First-principles data

Formula & System & Method & Remark & Result \\
\hline
bare TiSi$_{2}$ (001) substrate (C54 phase) & C atom (bonded to 3 H and C; one of 6 alike) of intact adsorbed Ti(OiPr)4, coverage 0.64 per nm² & r²SCAN on r²SCAN+rVV10 geometries & the thin slab distorts; the surface is metastable, as it has a lower form & C Bader charge (ground state) 0.05 e; CLS_max − CLS_min for C 1s over like atoms (initial state) 0.10 eV \\
GaN(10$\bar{1}$0) (clean surface) & C atom (in C8H13Pt; bonded to 3 H and C) of reacted Pt(MeCp)Me3 (split into C8H13Pt (on Ga and N) and CH3 (on Ga)), coverage 1.01 per nm² & r²SCAN on r²SCAN+rVV10 geometries & other products may be lower & C Bader charge (ground state) -0.04 e; Q$_{Bader}$ of C (final state, incl. core-hole charge) -1.10 e; ΔN$_{Bader}$ of the adsorbate (core-hole state minus ground state, overestimates charge transfer) 0.26 \\
clean m-HfO$_{2}$(001) & C atom (in C4H10AlO; bonded to 3 H and Al) of reacted AlMe2(OiPr) (split into C4H10AlO (on Hf and O) and CH3 (on Hf)), coverage 0.95 per nm² & r²SCAN on r²SCAN+rVV10 geometries & the surface is metastable, as it has a lower form; other products may be lower & C Bader charge (ground state) -0.67 e; Q$_{Bader}$ of C (final state, incl. core-hole charge) -1.34 e; ΔN$_{Bader}$ of the adsorbate (core-hole state minus ground state, overestimates charge transfer) 0.13 \\
bare Cu(111) slab & C atom (bonded to H, N and 2 C; one of 2 alike) of intact adsorbed (di-sec-butylamino)silane, coverage 1.14 per nm² & r²SCAN on r²SCAN+rVV10 geometries & - & C Bader charge (ground state) 0.38 e; CLS_max − CLS_min for C 1s over like atoms (initial state) 0.07 eV \\
bare wurtzite ZnO(10-10) & C atom (in CHO2; bonded to H and 2 O) of reacted HCOOH (split into CHO2 (on Zn) and H (on O)), coverage 0.75 per nm² & r²SCAN on r²SCAN+rVV10 geometries & other products may be lower & C Bader charge (ground state) 1.66 e \\
θ-TaN(0001), with a full layer of NH in the places of the next N & C atom (in C3H9Si; bonded to 3 H and Si; one of 3 alike) of the adsorbed product of the step N-H* + SiMe3(NMe2) → N-SiMe3* + HNMe2, coverage 1.12 per nm² & r²SCAN on r²SCAN+rVV10 geometries & an idealized termination; the program warned about the relaxation's electronic state; the product may have lower forms & C Bader charge (ground state) -0.69 e \\
4H-carborundum & N–Ti complex ($\mathrm{N_{C}}$–$\mathrm{Ti_{Si}}$), 4H polytype, charge +1, on the C site with 4 Si at 1.88 to 1.90 Å and the Si site with 4 C at 1.88 to 1.89 Å, atom: C with 3 Si at 1.87 to 1.88 Å and 1 Ti at 1.98 Å, 2.0 Å from the defect & DFT (r2SCAN) & - & net Bader charge on C in the ground state -2.47 e; change in C Bader charge relative to the perfect crystal 0.26 e \\
(10$\bar{1}$0) surface of β-Si$_{3}$N$_{4}$ with NH$_{2}$ and NH coverages of 4.5 and 4.5 nm⁻² & C atom (bonded to 3 H and Al; C-Al 1.96 Å) of intact adsorbed AlMe2Cl, coverage 0.76 per nm² & r²SCAN on r²SCAN+rVV10 geometries & - & C Bader charge (ground state) -0.73 e; Q$_{Bader}$ of C (final state, incl. core-hole charge) -1.34 e; ΔN$_{Bader}$ of the adsorbate (core-hole state minus ground state, overestimates charge transfer) 0.08 \\